Computed values

Within r²SCAN with spin–orbit coupling, ZnCd$_{2}$MgSe$_{4}$ (I$\bar{4}$, #82) is found to have a σ$_{aa}$/τ at zero doping and T = 900 K of 0.00018 ×10¹⁸ per Ω m s and an undoped conductivity σ along lattice vector c divided by scattering time τ at 900 K of 0.00017 ×10¹⁸ per Ω m s. Within r²SCAN with spin–orbit coupling, GaSe$_{2}$ (P1, #1) (remark: The undoped crystal's own electrons and holes change the coefficient by 10 μV/K or more up to 10¹⁸ per cm³ at 900 K, and the second set's often at heavier doping and lower temperature too. Those values hang on the gap, and on giving electrons and holes the same relaxation time. r2SCAN usually makes a gap too narrow. HSE06 gives these bands a gap of 1.57 eV) is found to have a relaxation-time-normalized electrical conductivity of the undoped crystal along its most conductive axis at 600 K of 0.00088 ×10¹⁸ per Ω m s, a relaxation-time-normalized electrical conductivity of the undoped crystal along its most conductive axis at 900 K of 0.050 ×10¹⁸ per Ω m s, a second-highest principal conductivity over scattering time at 600 K without doping of 0.00030 ×10¹⁸ per Ω m s, a second-highest principal conductivity over scattering time at 900 K without doping of 0.017 ×10¹⁸ per Ω m s, an undoped σ/τ along the least conducting axis at 600 K of 0.00018 ×10¹⁸ per Ω m s and an undoped σ/τ along the least conducting axis at 900 K of 0.0088 ×10¹⁸ per Ω m s. Within HSE06 with spin–orbit coupling, AuLa$_{2}$As$_{2}$O (C2/m, #12) is found to have an undoped electrical conductivity over relaxation time at room temperature of 0.012 ×10¹⁸ per Ω m s, an undoped electrical conductivity over relaxation time at 600 K of 0.45 ×10¹⁸ per Ω m s and an undoped electrical conductivity over relaxation time at 900 K of 1.9 ×10¹⁸ per Ω m s. Within HSE06 with spin–orbit coupling, Ga$_{4}$YLi (P$\bar{6}$m2, #187) is found to have a σ$_{aa}$/τ at zero doping and T = 300 K of 80 ×10¹⁸ per Ω m s, a σ$_{aa}$/τ at zero doping and T = 600 K of 83 ×10¹⁸ per Ω m s, a σ$_{aa}$/τ at zero doping and T = 900 K of 88 ×10¹⁸ per Ω m s, an undoped conductivity σ along lattice vector c divided by scattering time τ at room temperature of 57 ×10¹⁸ per Ω m s, an undoped conductivity σ along lattice vector c divided by scattering time τ at 600 K of 58 ×10¹⁸ per Ω m s and an undoped conductivity σ along lattice vector c divided by scattering time τ at 900 K of 61 ×10¹⁸ per Ω m s.